Simulation summary

Compound & Symmetry & Case & Theory & Remark & Result \\
\hline
amorphous Ga2O3 & - & Ga atom (bonded to 4 O at 1.83 to 1.90 Å), defect-free, quenched sample 6 & r²SCAN with semicore states & such values missed their lab check; a learned potential made the glass & gallium-71 quadrupolar coupling C_Q 17.3 MHz \\
α-cristobalite SiO2(101) with 4.9 single silanols per nm² & - & reaction O-H* + In(NMe2)3 → O-In(NMe2)2* + HNMe2 (first ligand exchange), 1.63 nm² cell & HSE06-D3(BJ)//r²SCAN+rVV10 with a ωB97M-V cluster correction & not checked against measurements; other bonds change too & energy of reaction ΔE$_{r}$ (reactants and products both separated) -2.64 eV; reaction energy ΔE from non-interacting reactants to adsorbed products, desorption not included -3.60 eV; energy cost of releasing the product molecule from the surface into the gas phase 0.95 eV \\
Re at the Σ9 (114)[1-10] symmetric tilt grain boundary in bcc W & - & substituting for W 1.3 Å from the boundary plane, one solute atom per 0.85 nm² & r2SCAN & this method missed its lab check & segregation energy ΔE$_{seg}$ from a bulk W substitutional site (negative if bound) -0.54 eV \\
baddeleyite-type hafnium oxide & - & Ba–vacancy complex ($\mathrm{Ba_{Hf}}$–$\mathrm{V_{O}}$), on the O site with 3 Hf neighbours at a mean 2.08 Å, net spin 1 μB at charge +1 and 0 μB at charge 0 & DD-r²SCAN & one charge is never the lowest (negative U); such values missed their lab check & energy of the effective phonon mode at charge +1, 1D configuration coordinate for the +1/0 transition 30 meV; structural relaxation energy of the q = 0 state from the atomic positions of the q = +1 state 1.42 eV; Huang–Rhys factor in charge state 0, starting from the geometry of charge state +1 38; energy of the effective phonon mode at charge 0, 1D configuration coordinate for the +1/0 transition 33 meV; emission linewidth at 0 K for electron capture by the +1 charge state 0.58 eV \\
*MoCl$_{5}$ → *MoCl$_{4}$ + *Cl on Mo(321) predosed with chlorine to 7.2 atoms nm⁻² & - & 1.11 nm² cell & optB88-vdW//rev-vdW-DF2 & the same calculation in rev-vdW-DF2 missed its lab check on clean surfaces' barriers; the barrier may be too high, as the path starts above the reactants' lowest state; the layer rearranges into a higher form than its reference, and a lower one may exist; any barrier to entering the layer is left out; no saddle was found on the path & barrier along the proposed path, relative to the gas-phase reactant -2.25 eV \\
non-crystalline Ga-Zn oxide of metal composition Ga:Zn = 5:1 & - & Ga atom (bonded to 5 O at 1.83 to 2.08 Å), defect-free, quenched sample 3 & LAK on r²SCAN geometries & such values missed their lab check; a learned potential made the glass & gallium-71 quadrupolar coupling C_Q 23.9 MHz \\
second intermediate in the aqueous cleavage of the Si-O bond of Si(OH)3-OSO2OH (a cluster model of SiO2 in sulfuric acid) by H3PO4 with H3O⁺ & - & 3 further explicit waters, etchant at 1 mol/L, its parts already together, associative path; at this point: adduct & B3LYP-D4/C-PCM & - & length of the Si–O bond to the leaving group 1.950 Å \\
dissociation of CH$_{3}$CHCHC* into CH$_{2}$CHCHC* and H* on Si-terminated hexagonal MoSi$_{2}$(10-11) & - & - & rev-vdW-DF2 & - & C–H distance in the transition state, breaking bond 1.43 Å; modulus of the imaginary harmonic frequency of the transition structure on a rigid slab 1054 1/cm; total net Bader charge of the adsorbed species in the TS geometry -1.63 e; zero-point energy correction to the forward activation energy -0.17 eV \\
Langmuir–Hinshelwood step Al(N(CH$_{3}$)$_{2}$)3* + Ti(CH$_{3}$)Cl$_{3}$* → Al(N(CH$_{3}$)$_{2}$)3Cl* + Ti(CH$_{3}$)Cl$_{2}$* on the Al-terminated Al$_{3}$Ti(110) slab & - & - & rev-vdW-DF2 & this method puts whole depositions too far uphill & ΔE$_{r}$ (each adsorbed species calculated separately) 0.54 eV \\
[V(C$_{2}$H$_{6}$O$_{7}$P$_{2}$)(H$_{2}$O)$_{4}$]+ in water & - & octahedral, triplet, ligand bound by 2 phosphoryl O, protonated at alcohol O and phosphoryl O ×2; ligand, in any protonation state: 1-hydroxyethane-1,1-diphosphonate & ωB97M-V/SMD//B3LYP-D4 with no outer waters & - & highest occupied molecular orbital (HOMO) energy -10.070 eV; ε$_{LUMO}$ (orbital may be diffuse) -0.700 eV; continuum solvation energy -437.4 kJ/mol; dipole moment μ about the centre of mass 21.41 D \\
interstitial O in amorphous In-Ga-Zn-O with an In:Ga:Zn atomic ratio of 1:1:2 & - & at a site where it rests at charge 0 as a peroxide ion, with O bonded to Ga at 1.97 Å, Ga at 2.05 Å, and O bonded to Ga at 1.92 Å, Zn at 1.95 Å, Fermi level at the conduction band minimum, against ½O2 & DD-PBE0 & a learned potential made the glass; not checked against measurements, and a related check on crystals missed; one site in one model; includes a lasting rearrangement of the glass & energy required to form the defect in charge state -2 -1.85 eV \\
•Si≡(Ge,O,Si) dangling bond near the interface of the HfO$_{2}$/SiO$_{2}$/Si$_{0.75}$Ge$_{0.25}$(001) stack with the Si$_{0.75}$Ge$_{0.25}$ strained to Si & - & 0.6 Å into the Si0.75Ge0.25 from interface 1, the upper (001) face of Si0.75Ge0.25 against SiO2, total charge 0, reaction: Si• + H2O → Si-OH + H & r²SCAN+rVV10 & one path at one site in one model; the released atom ends up bonded, not free; an end point may not be fully relaxed; the path dips below its start; not checked against measurements & E$_{a}$,fwd 0.36 eV \\
Ni$_{2}$Al$_{3}$ & P-3m1 & Na substitutional on Ni ($\mathrm{Na_{Ni}}$) & RPBE on r²SCAN geometries & not checked against measurements & solution energy of Na relative to bulk Na and bulk Ni 4.00 eV \\
non-crystalline In–Ga–Zn oxide with [In]:[Ga]:[Zn] = 2:1:3 & - & O atom (bonded to 1 In, 1 Ga and 2 Zn; 2.87 Å from the defect) at an O vacancy holding two H (charge 0; as two H on metals; the missing O was bonded to 3 In and 1 Zn; nearest metals In at 2.0 Å, Zn at 2.3 Å, In at 2.5 Å, In at 2.5 Å and Zn at 2.6 Å) & r2SCAN & such values missed their lab check; a learned potential made the glass & ¹⁷O NMR quadrupolar coupling parameter C_Q -1.93 MHz; quadrupole asymmetry parameter η 0.83 \\
initially unpassivated ZrN(100) with oxygen adsorbed to an areal density of 14.3 atoms/nm² & - & removal of one surface atom as Zr(g), 0.84 nm² cell & rev-vdW-DF2//r²SCAN+rVV10 & not checked against measurements; a rebuilt layer, which a real surface needn't reach; an upper bound; the slab may be too thin & removal energy at the easiest site found, with any ligands taken from the surface 12.15 eV \\
surface-fluorinated monoclinic ZrO$_{2}$(-111) (F coverage: 18.0 atoms/nm²) & - & reaction ZrCl* + 3 F* → Zr vacancy + ZrF3Cl(g) at a top Zr atom (originally bonded to 6 F; already out on the surface, 6.4 Å from its lattice site), in a rebuilt form of the surface, 1.33 nm² cell & rev-vdW-DF2//r²SCAN+rVV10 & not checked against measurements; the surface has many rebuilt forms, and lower ones may exist; the surface is metastable, as it has a lower form & desorption energy (E$_{des}$) of the etch product 1.98 eV \\